DFT results

When Mg2ZrLi (space group #123) (at the lattice parameters of Mg2ZrCu) is calculated with DFT (PBEsol), the density of states within about 0.2 eV of the Fermi level is 0.738 states/eV per atom, the mean Fermi velocity is 4.424 10⁵ m/s, the Drude plasma energy (mean over directions) is 5.193 eV, the Drude plasma energy (in the basal plane) is 5.814 eV, the Drude plasma energy (along c) is 3.644 eV and the resistivity times mean free path, ρλ (mean over directions) is 9.915 10⁻¹⁶ Ω m².
When ordered In0.5Al1.5NAs (space group #156) (+0.5% isotropic strain within the (11-20) plane) is calculated with DFT (PBEsol) (remark: doubtful), the electron-phonon coupling constant λ is 0.162 and the electrons' mean free path at 300 K is 21.50 nm.
When NiWB2 (space group #6) is calculated with r2SCAN meta-GGA, the density of states within about 0.4 eV of the Fermi level is 0.363 states/eV per atom, the highest zone-centre vibration of the computed cell is 751.9 cm⁻¹ and the energy of mixing from WB and NiB in the Cmcm structure is 62.84 meV/atom.
We ran DFT (PBEsol) on BaCa2I6 (space group P-31m) and found that its computed band gap is 3.71 eV.
We ran HSE06 hybrid DFT on Zn3CoN (space group P4/mmm) and found that its computed band gap is 0.00 eV.
We ran SCAN0 on Y2ScInN4 (space group P4mm) and found that its computed smallest direct gap is 2.462 eV.
When ZnIn2SnO6 (space group #146) (uniaxial strain ∥ [0001]: -1.2%) is calculated with DFT (PBEsol) (remark: without LO-TO splitting), the highest zone-center phonon is 613 cm-1.
We ran BEEF-vdW on MgZnS2 (space group I-42d) and found that its volume is 21.8 Å³/atom.
When InGa3P3Sb (space group P3m1) (-1.6% biaxial strain in the (11-20) plane) is calculated with DFT (PBEsol) (remark: without LO-TO splitting), the highest zone-center phonon is 377 cm-1.
We ran DFT-LDA on KInS3 (space group #36) and found that its computed band gap is 0.20 eV.
When Ga2GeTe (space group #122) (+3% isotropic strain within the (001) plane) is calculated with PBEsol+SOC (remark: doubtful: the gap is so narrow that the bands may be crossed or inverted), the computed band gap is 0.02 eV.
When NbZn2Ag (space group P4/mmm) is calculated with DFT (PBEsol), the bulk modulus is 137 GPa.